First-principles data

At the MS2 level, MgZnIn$_{4}$Si$_{2}$N$_{8}$ (Amm2, orthorhombic) (remark: doubtful: it includes the strain energy of another functional's geometry) shows a formation energy referenced to the I$\bar{4}$2m phases of MgIn$_{2}$SiN$_{4}$ and ZnIn$_{2}$SiN$_{4}$ of 0.396 meV atom⁻¹.